First-principles data

r2SCAN+U predicts that MgCoF6 (space group R-3) has an average spin moment per Co atom including induced moments of 1 μ_B.
r²SCAN gives SrMnOS (space group Pnma) an average spin moment per Mn atom including induced moments of 5 μ_B.
r²SCAN gives Ca2MgRhO6 (space group C2/m) an average spin moment per Rh atom including induced moments of 2.83 μ_B.
r2SCAN+U predicts that the lanthanum vanadium oxide La<sub>3</sub>VO<sub>6</sub> (space group Cmc2<sub>1</sub>) has an average spin moment per V atom including induced moments of 2 μ_B.
r2SCAN+U predicts that CuSbO3F (space group P-1) has an average spin moment per Cu atom including induced moments of 1 μ_B.
r²SCAN gives the strontium copper tantalum oxide Sr<sub>2</sub>CuTaO<sub>6</sub> (space group Fm-3m) an average spin moment per Cu atom including induced moments of 1.75 μ_B.
r²SCAN gives V2IrGa (space group Immm) (remark: With all its spins parallel, the crystal lies 22 meV per spin above this order in r2SCAN, which is far less than in the model. So its spins don't follow the model, and none of these values can be relied on) an average spin moment per V atom including induced moments of 1.05 μ_B.
r2SCAN+U predicts that CsVS<sub>2</sub>O<sub>8</sub> (space group P-3) has an average spin moment per V atom including induced moments of 2 μ_B.
r2SCAN+U predicts that CsBa2CoO4 (space group Cmcm) has an average spin moment per Co atom including induced moments of 4 μ_B.
r2SCAN+U+rVV10 predicts that TlCuSO<sub>5</sub>H (space group P2<sub>1</sub>/m) has an average spin moment per Cu atom including induced moments of 1 μ_B.
r2SCAN+U gives Ca2CrO3(PO4) (space group Cm) an average spin moment per Cr atom including induced moments of 1 μ_B.
r2SCAN+U gives the strontium europium zirconium oxide Sr<sub>3</sub>EuZr<sub>4</sub>O<sub>12</sub> (space group Pm) an average spin moment per Eu atom including induced moments of 6.99 μ_B.
r²SCAN gives intermetallic Fe<sub>2</sub>ZnAl<sub>3</sub> (space group P4/mmm) (remark: With all its spins parallel, the crystal lies 73 meV per spin above this order in r2SCAN, which is far less than in the model. So its spins don't follow the model, and none of these values can be relied on) an average spin moment per Fe atom including induced moments of 1.11 μ_B.
r2SCAN+U predicts that Sr<sub>2</sub>FeB<sub>2</sub>O<sub>6</sub> (space group C2/m) has an average spin moment per Fe atom including induced moments of 4 μ_B.
r2SCAN+U predicts that the lithium zinc cobalt fluoride Li<sub>2</sub>ZnCoF<sub>6</sub> (space group R3) has an average spin moment per Co atom including induced moments of 3 μ_B.
r2SCAN+U gives CsBe2MoF8 (space group R-3) an average spin moment per Mo atom including induced moments of 3 μ_B.
r2SCAN+U+rVV10 predicts that CaMn3Cl8 (space group R-3m) has an average spin moment per Mn atom including induced moments of 5 μ_B.
r²SCAN gives the calcium vanadium hydride Ca<sub>2</sub>VH<sub>6</sub> (space group Fm-3m) an average spin moment per V atom including induced moments of 3 μ_B.
r²SCAN gives V2MoO6 (space group P42/mnm) an average spin moment per V atom including induced moments of 1.99 μ_B.
r²SCAN gives the copper nickel oxide Cu<sub>3</sub>NiO<sub>6</sub> (space group Cmmm) an average spin moment per Ni atom including induced moments of 1.16 μ_B.
r2SCAN+U predicts that the lanthanum nickel tin oxide La<sub>2</sub>NiSnO<sub>6</sub> (space group P2<sub>1</sub>/c) has an average spin moment per Ni atom including induced moments of 2 μ_B.
r²SCAN predicts that Li4MnCr3O8 (space group C2/m) has an average spin moment per Mn atom including induced moments of 3.93 μ_B.
r2SCAN+U+rVV10 gives Cs3Mo2Br9 (space group P63/mmc) an average spin moment per Mo atom including induced moments of 3 μ_B.
r²SCAN gives RhPt2Cu (space group R-3m) an average spin moment per Rh atom including induced moments of 0.97 μ_B.
r²SCAN gives the gallium chromium sulfide GaCrS<sub>3</sub> (space group Pnma) an average spin moment per Cr atom including induced moments of 3 μ_B.
r2SCAN+U gives NiSr<sub>3</sub>Ge<sub>2</sub>O<sub>8</sub> (space group P-3m1) an average spin moment per Ni atom including induced moments of 2 μ_B.
r²SCAN predicts that the calcium iron gallium carbide CaFe<sub>2</sub>Ga<sub>2</sub>C (space group P4/mmm) has an average spin moment per Fe atom including induced moments of 1.8 μ_B.
r²SCAN predicts that the sodium manganese sulfide Na<sub>2</sub>MnS<sub>3</sub> (space group C2/m) has an average spin moment per Mn atom including induced moments of 3 μ_B.
r²SCAN predicts that GdKP<sub>4</sub>O<sub>12</sub> (space group P2<sub>1</sub>/c) has an average spin moment per Gd atom including induced moments of 7 μ_B.
r2SCAN+U gives the magnesium cobalt fluoride MgCoF<sub>5</sub> (space group P2<sub>1</sub>/c) an average spin moment per Co atom including induced moments of 4 μ_B.
r²SCAN predicts that the silver rhenium fluoride Ag<sub>2</sub>ReF<sub>7</sub> (space group C2/c) has an average spin moment per Re atom including induced moments of 2 μ_B.
r2SCAN+U+rVV10 gives the cesium silver cobalt bromide CsAgCo<sub>2</sub>Br<sub>6</sub> (space group C2/c) an average spin moment per Co atom including induced moments of 3 μ_B.